DFT results

FeNi2 in I4/mmm, Mn substituting for Fe, 1 in 9 by DFT (PBEsol) → electronic DOS in a window of about ±0.4 eV centered on the Fermi energy 1.047 states/eV per atom, DOS spin polarization near EF -32.80 %, total magnetic moment per cell 34.27 μB, highest spin magnetic moment among all atomic sites 2.801 μB
BaSi₂ in P6/mmm, No. 191, neutral interstitial silicon, 36-atom supercell by r2SCAN+D3(BJ) → electronic DOS in a window of about ±0.4 eV centered on the Fermi energy 0.492 states/eV per atom
TaSiC2 in R3m, neutral C vacancy (next to 3 Si and 1 Ta), 28-atom cell by DFT (r2SCAN) → electronic DOS in a window of about ±0.4 eV centered on the Fermi energy 0.327 states/eV per atom
MoWPt₃Au₃ in I4mm, No. 107 by DFT (r2SCAN) → electronic DOS in a window of about ±0.4 eV centered on the Fermi energy 1.412 states/eV per atom
IrO2 in P42/mnm, neutral O interstitial, 24-atom cell by optB88-vdW → electronic DOS in a window of about ±0.4 eV centered on the Fermi energy 0.470 states/eV per atom
Na₂HgSn in F4̄3m, No. 216, neutral tin monovacancy, 32-atom supercell by revPBE+D3(BJ) → electronic DOS in a window of about ±0.4 eV centered on the Fermi energy 0.237 states/eV per atom
RuCoAl₄ in R3̄m, No. 166, germanium-on-aluminum substitution (4-fold site), 6.25% Ge substitution by WC → electronic DOS in a window of about ±0.4 eV centered on the Fermi energy 0.528 states/eV per atom
CuInSnGeO₆ in R3, No. 146 by DFT (r2SCAN) → electronic DOS in a window of about ±0.4 eV centered on the Fermi energy 0.106 states/eV per atom, energy of mixing ΔE_mix (reference states: CuInSn₂O₆ and CuInGe₂O₆, both in space group R3) 37.15 meV/atom
Hf₂ZrTiN₄ in P2/m, No. 10, oxygen-on-nitrogen substitution (next to 3 Hf, 2 Ti and 1 Zr), 6.25% O substitution by DFT (r2SCAN) → electronic DOS in a window of about ±0.4 eV centered on the Fermi energy 0.349 states/eV per atom
Zr₂AlP in Pmn2₁, No. 31 by DFT (PBE) → electronic DOS in a window of about ±0.4 eV centered on the Fermi energy 0.372 states/eV per atom
La₄Pb₃ in I4̄3d, No. 220, silver-on-lead substitution, 1 in every 12 substituted by rev-vdW-DF2 → electronic DOS in a window of about ±0.4 eV centered on the Fermi energy 0.814 states/eV per atom
hcp Li in P6₃/mmc, No. 194 by DFT (LDA) → electronic DOS in a window of about ±0.4 eV centered on the Fermi energy 0.450 states/eV per atom
PdPt₃Ge₂Si₂ in Pm, No. 6 by DFT (PBE) → electronic DOS in a window of about ±0.4 eV centered on the Fermi energy 0.260 states/eV per atom
Ta₅Ge₃ in Fmmm, No. 69, neutral tantalum monovacancy (4-fold site), 32-atom supercell by r2SCAN+rVV10 → electronic DOS in a window of about ±0.4 eV centered on the Fermi energy 0.346 states/eV per atom
PdAu₂ in I4/mmm, No. 139 by DFT (PBE) → electronic DOS in a window of about ±0.4 eV centered on the Fermi energy 0.432 states/eV per atom
Sr₅Si₂Se in P4/mmm, No. 123, lanthanum-on-strontium substitution (4-fold site), 20% La substitution by WC → electronic DOS in a window of about ±0.4 eV centered on the Fermi energy 0.682 states/eV per atom
InAlNSb in R3m, No. 160, selenium-on-antimony substitution, 1 in every 7 substituted by DFT (r2SCAN) → electronic DOS in a window of about ±0.4 eV centered on the Fermi energy 0.168 states/eV per atom
cubic Laves phase SrIr₂ by DFT (PBE) (remark: doubtful: the average over energy may be far from the value at the Fermi level itself, and can even change the other way) → electronic DOS in a window of about ±0.4 eV centered on the Fermi energy 1.007 states/eV per atom
ZrNbN2 in Pmma by DFT (r2SCAN) → electronic DOS in a window of about ±0.4 eV centered on the Fermi energy 0.396 states/eV per atom
NbVCO in R3m, No. 160, phosphorus-on-carbon substitution, 14.3% P substitution by DFT (PBEsol) → electronic DOS in a window of about ±0.4 eV centered on the Fermi energy 0.496 states/eV per atom
GaB₂AsSb₂ in P3m1, No. 156, silicon-on-boron substitution (next to 3 As and 1 Sb), 1 in every 8 substituted by DFT (r2SCAN) → electronic DOS in a window of about ±0.4 eV centered on the Fermi energy 0.154 states/eV per atom
B₆N₃As₂P in Cm, No. 8 by DFT (PBEsol) → electronic DOS in a window of about ±0.4 eV centered on the Fermi energy 0.032 states/eV per atom
Ga₅As₂Sb₃ in R3m, No. 160 by TPSS → electronic DOS in a window of about ±0.4 eV centered on the Fermi energy 0.048 states/eV per atom
Nb₆AlSn in Pm3̄, No. 200 by WC → electronic DOS in a window of about ±0.4 eV centered on the Fermi energy 1.208 states/eV per atom